Calculated properties

When rhombohedral CGe5PbSi4Sn (space group R3) is calculated with r²SCAN, the formation energy is 0.30 eV per atom.

We ran PET-OMat-S (machine-learned potential) on orthorhombic HgMg3Se2Te2 (space group Cmm2) and found that its formation energy is -0.83 eV per atom.

We ran BEEF-vdW on monoclinic Cd3Te5Zn2 (space group Cm) (remark: doubtful: it includes the strain energy of another functional's geometry) and found that its formation energy is -0.44 eV per atom.

When TaCo (space group Cmcm) is calculated with AM05 (remark: doubtful: it includes the strain energy of another functional's geometry), the formation energy is -0.22 eV per atom.

When orthorhombic Cu3NiRu2W2 (space group Fmmm) is calculated with GAM, the formation energy is 0.31 eV per atom.

When BeZn2TeSe2 (space group Cm) is calculated with mBEEF (remark: doubtful: it includes the strain energy of another functional's geometry), the formation energy is -0.64 eV per atom.

When monoclinic La4Mg4N4O3S (space group Cm) is calculated with AM05 (remark: doubtful: it includes the strain energy of another functional's geometry), the formation energy is -1.74 eV per atom.

We ran LDA on Ir2Cu3Al3 (space group P3m1) (remark: doubtful: it includes the strain energy of another functional's geometry) and found that its formation energy is -0.35 eV per atom.

When tetragonal AlHf2 (space group I4/mcm) is calculated with r²SCAN, the formation energy is -0.31 eV per atom.

We ran PBEsol on triclinic Bi4O7 (space group P-1) and found that its formation energy is -1.21 eV per atom.

We ran vdW-DF2 on monoclinic MoNbSe6W (space group Cm) (remark: doubtful: it includes the strain energy of another functional's geometry) and found that its formation energy is -0.45 eV per atom.

When HfZr2TiO8 (space group C222) is calculated with SevenNet-l3i5 (machine-learned potential), the formation energy is -3.30 eV per atom.

We ran HSE06 on CaRhZn2 (space group Cmcm) and found that its formation energy is -0.47 eV per atom.

We ran LDA on tetragonal Au2Mg3Zn (space group P4/mmm) (remark: doubtful: it includes the strain energy of another functional's geometry) and found that its formation energy is -0.44 eV per atom.

When monoclinic Mg2O4Zr (space group C2/m) is calculated with PBEsol, the formation energy is -2.99 eV per atom.

We ran LDA on monoclinic Ag2Al2STe3 (space group C2) and found that its formation energy is -0.39 eV per atom.

We ran LAK on rhombohedral Bi2InO6Sc (space group R3) (remark: doubtful: it includes the strain energy of another functional's geometry) and found that its formation energy is -2.12 eV per atom.

When tetragonal AgCl4Cs2Li (space group P4mm) is calculated with MACE-MPA-0 (machine-learned potential), the formation energy is -1.67 eV per atom.

We ran LDA on Ba4Ta2O9 (space group P63/m) (remark: doubtful: it includes the strain energy of another functional's geometry) and found that its formation energy is -3.33 eV per atom.

When monoclinic MoS2Te2W (space group Pm) is calculated with HSE06 (remark: doubtful: it includes the strain energy of another functional's geometry), the formation energy is -0.52 eV per atom.

We ran r²SCAN on trigonal Co2La6Ni (space group P-31m) (remark: doubtful: it includes the strain energy of another functional's geometry) and found that its formation energy is -0.03 eV per atom.

When tetragonal AgAlSe2 (space group P4_2/m) is calculated with LDA (remark: doubtful: it includes the strain energy of another functional's geometry), the formation energy is -0.42 eV per atom.

We ran LDA on tetragonal Al5Cu4Ni (space group P4/mmm) (remark: doubtful: it includes the strain energy of another functional's geometry) and found that its formation energy is -0.30 eV per atom.

When monoclinic Nb4Pd9Pt3 (space group Cm) is calculated with PBEsol, the formation energy is -0.55 eV per atom.